Simulation summary

When Ba3FeNb2O9 (space group C2/m) is calculated with r²SCAN+U, the volumetric mass density is 6.36 g/cm3.
We ran r2SCAN on HoRh2P2 (space group P4/nmm) and found that its volumetric mass density is 9.13 g/cm3, its energy relative to competing phases is 67 meV atom⁻¹ and its DOS at the Fermi level is 0.43 per eV per atom.
We ran r2SCAN on tetragonal Co9Si4B2 (space group No. 121) and found that its volumetric mass density is 7.39 g/cm3, its energy relative to competing phases is -4 meV atom⁻¹, its crystal binding energy relative to isolated atoms is 5.25 eV atom⁻¹ and its DOS at the Fermi level is 0.28 per eV per atom.
When monoclinic GaVO4 (gallium vanadate) (space group No. 13) is calculated with r2SCAN, the volumetric mass density is 5.31 g/cm3, the energy relative to competing phases is 40 meV atom⁻¹ and the crystal binding energy relative to isolated atoms is 5.44 eV atom⁻¹.
When tetragonal SmMnSi (space group No. 129) is calculated with r2SCAN, the volumetric mass density is 6.38 g/cm3, the energy relative to competing phases is -56 meV atom⁻¹ and the DOS at the Fermi level is 0.27 per eV per atom.
When cubic Ba3Ta4O12 (space group No. 229) is calculated with PBEsol, the volumetric mass density is 8.42 g/cm3, the energy relative to competing phases is -4 meV atom⁻¹ and the DOS at the Fermi level is 0.18 per eV per atom.
When monoclinic Li2GeS3 (lithium metathiogermanate) (space group No. 9) is calculated with r²SCAN+rVV10, the volumetric mass density is 2.53 g/cm3, the energy relative to competing phases is -19 meV atom⁻¹ and the crystal binding energy relative to isolated atoms is 3.78 eV atom⁻¹.
We ran r²SCAN+rVV10 on Mg2HgZnS4 (space group I-42m) and found that its volumetric mass density is 4.12 g/cm3, its energy relative to competing phases is 44 meV atom⁻¹ and its crystal binding energy relative to isolated atoms is 3.39 eV atom⁻¹.